DFT results

bare Cu(111), reaction Mo(NMe2)4 → C8H23MoN4* + H* (by C-H scission; Mo(NMe2)4 = tetrakis(dimethylamido)molybdenum), 0.88 nm² cell, gas at 10 Pa by transition-state theory on rev-vdW-DF2//r²SCAN+rVV10 (remark: this method missed its lab check on sticking probabilities; assumes that the H is carried off; crowded by its periodic images; with estimated vibrations) => log10 of the net rate per site in s⁻¹, ignoring competing reactions (150 °C) 2.6, log10 of the net rate per site in s⁻¹, ignoring competing reactions (250 °C) 1.3, log10 of the net rate per site in s⁻¹, ignoring competing reactions (350 °C) 0.5, log10 of the net rate per site in s⁻¹, ignoring competing reactions (450 °C) 0.0
a-In-Zn-O (cation ratio In:Zn = 1:3), O atom (bonded to 1 In and 3 Zn; 2.47 Å from the defect) at interstitial H (charge -1; as H on metal; nearest metals Zn at 1.6 Å, Zn at 1.8 Å, Zn at 1.8 Å, Zn at 2.5 Å and Zn at 3.3 Å) by r2SCAN (remark: not checked against measurements; a learned potential made the glass; usually not the lowest form at this charge; without the cell's charged background, about 0.2 eV higher per unit of positive charge; with the core hole its sign may differ) => initial-state O 1s binding-energy shift (relative to its element's mean in the defect-free film) -0.14 eV, initial-state O 1s binding-energy shift (relative to the same atom without the defect) -0.19 eV
CH3CH(ads) → CH3C(ads) + H(ads) on Al-terminated γ-TiAl(110) by r²SCAN+rVV10//rev-vdW-DF2 (remark: the same calculation in rev-vdW-DF2 missed its lab check; the slab's lower magnetic state isn't used) => activation barrier from the adsorbed reactant 0.43 eV
polar orthorhombic ZrO2 doped with 6.25% Al (cation-site basis) with both compensating (1.56%) and uncompensated (3.12%) vacancies on the O sites, zero stress, one Zr30Al2O61 SQS supercell, coherent switching, oxygen moving across the cation planes, Pbcm pathway by r²SCAN+rVV10 (remark: this method missed its lab check; real films switch at far lower fields) => intrinsic coercive field from the path's steepest slope (forward) 16.5 MV/cm, intrinsic coercive field from the path's steepest slope (backward) 12.3 MV/cm
Al5Y3O12 garnet, nitrogen atom occupying an oxygen lattice site by HSE06 (remark: a further charge may be stable; the carriers may be the host's own; a charge may not be stable; not checked against measurements) => highest stable charge 5 e
Pt2Si in I4/mmm, tetragonal, stretched along [110], otherwise unconstrained by r2SCAN => volume change (at 1% tensile strain) 0.4 %, volume change (at 1.75% tensile strain) 0.7 %, volume change (at 2.1% tensile strain) 0.8 %
monoclinic ZrO2 in P21/c, monoclinic, calcium atom occupying a zirconium lattice site, total magnetization (μB): 1 for q = -1, 0 for q = -2 by HSE06 + one-dimensional multiphonon theory (remark: one charge is never the lowest (negative U); the carrier changes its orbital on the way; the host also self-traps holes; from an extrapolated curve; near or past the s-wave limit, so it only shows fast capture; such values missed their lab check badly, and real capture can be far faster) => direct multiphonon capture cross-section at 300 K (hole capture at charge -2) 1.3e-12 cm², direct multiphonon capture cross-section at 150 K (hole capture at charge -2) 2.6e-12 cm², direct multiphonon capture cross-section at 450 K (hole capture at charge -2) 8.6e-13 cm², direct multiphonon capture coefficient at 300 K (hole capture at charge -2) 8.4e-06 cm³/s, activation energy of the capture cross-section near 300 K (hole capture at charge -2) -0.03 eV
reaction Co(Me-amd)* + O* → Co(CH3NC(CH3)NCH2)* + OH* on Co(0001), Me-amd: N,N'-dimethylacetamidinate by r²SCAN+rVV10//rev-vdW-DF2 (remark: the same calculation in rev-vdW-DF2 missed its lab check) => activation barrier from the separately adsorbed reactants 1.40 eV
BaCu2Sb2 in P4/nmm, r2SCAN structure by HSE06 + Boltzmann transport with a constant mean free path (remark: not checked against measurements) => transverse orbital magnetoresistance Δρ/ρ (averaged over three axes, with field times mean free path at 100 T nm) 3.0 %, transverse orbital magnetoresistance Δρ/ρ (averaged over three axes, with field times mean free path at 1000 T nm) 78 %, longitudinal orbital magnetoresistance Δρ/ρ (averaged over three axes, with field times mean free path at 100 T nm) 0.73 %, longitudinal orbital magnetoresistance Δρ/ρ (averaged over three axes, with field times mean free path at 1000 T nm) 11 %
SiH3F* dissociation to SiH3* + F* at the (0001) surface of ruthenium by harmonic transition-state theory on optB88-vdW//rev-vdW-DF2 (remark: the same calculation in rev-vdW-DF2 missed its lab check on barriers; it probably has a faster way to split; only an estimate, as no saddle converged; a reactant or product has no intact minimum) => log10 of the backward rate constant in s⁻¹ (300 °C, per site at unit coverages) 8.2
antipolar orthorhombic Hf0.5Zr0.5O2 (space group Pbca) with substitutional tungsten at 12.5% of cation sites and charge-compensating vacancies at 6.25% of cation sites, 0 GPa, Zr14Hf12W4O64 quasirandom supercell, single configuration by LDA (remark: not checked against measurements) => shortest edge of the pseudocubic cell 4.941 Å, middle edge of the pseudocubic cell 4.994 Å, longest edge of the pseudocubic cell 5.186 Å
Σ33 (441) symmetric [1-10] tilt grain boundary in fcc gold by RPBE (remark: the same calculation in r2SCAN missed its lab check) => grain boundary energy 0.301 J/m²
P21/c Hf0.5Zr0.5O2 with 9.38% of the cations replaced by Mn, charge-balanced by O vacancies at 4.69% site concentration, 0 GPa, Zr15Hf14Mn3O61 quasirandom supercell, single configuration by HSE06 (remark: not checked against measurements) => shortest edge of the pseudocubic cell 5.154 Å, middle edge of the pseudocubic cell 5.155 Å, longest edge of the pseudocubic cell 5.309 Å
amorphous InGaZnO4, O atom (neighbours Zn at 2.03 Å (which has 5 O), In at 2.04 Å (4 O), Zn at 2.04 Å (4 O), Zn at 2.15 Å (4 O); 2.38 Å from the defect) at an O vacancy holding one H (charge +1; as H on metal; the missing O was bonded to 1 In, 1 Ga and 1 Zn; nearest metals Ga at 1.8 Å, Zn at 2.1 Å, In at 2.4 Å, Zn at 3.0 Å and Ga at 3.5 Å) by LAK ΔSCF on r²SCAN geometries (remark: not checked against measurements; a learned potential made the glass; includes a lasting rearrangement of the glass; without the cell's charged background, about 0.2 eV higher per unit of positive charge) => core-level O 1s binding-energy shift (relative to its element's mean in the defect-free film) 0.13 eV
otherwise hydrogen-covered Si0.5Ge0.5(001)-(2×1) surface, epitaxially strained to the Si lattice parameter (−2.0%), reaction Ge2H6(g) → GeH3* + GeH3* (dissociative adsorption; GeH3 goes to the Si atom and GeH3 to the Ge atom) at the two atoms of one dimer (bare Si and bare Ge), in-plane supercell area 2.36 nm² by HSE06-D3(BJ)//r²SCAN+rVV10 with a ωB97M-V cluster correction (remark: r2SCAN+rVV10 missed its lab check on barriers; a lower path may exist; one random arrangement of the alloy) => activation barrier (from the adsorbed state) 1.05 eV, transition-state energy (relative to the separated reactants) 0.31 eV, overall barrier (largest rise from any state to a later one) 1.05 eV
thermal ALD of Al3Sc on Al/Sc-terminated Al3Sc(111) from Sc(MeCp)3, then AlI3, then H2, doses: 10 Pa for 2 s then 100 Pa for 10 s then 100 Pa for 10 s, with 5 s purges by a mean-field microkinetic model on r²SCAN+rVV10//rev-vdW-DF2 (worse than guessing on published processes) (remark: this model missed its lab check; growth from the precursor alone may be false; the precursor already loosens a ligand as it lands; the model has no sink for the precursor's carbon, so any that stays limits growth; no growth of Al3Sc, with solid ScI3 favoured; that may be false, as this functional puts deposition too far uphill) => net Al growth per cycle (100 °C) 0.00 atoms/nm², net Sc growth per cycle (100 °C) 0.00 atoms/nm²